Computed values

Within DFT-PBEsol, BaCaLaNbO6 [Cm] is found to have an E_mix (ref. Ba2LaNbO6 and Ca2LaNbO6, both C2/m) of 11.46 meV per atom.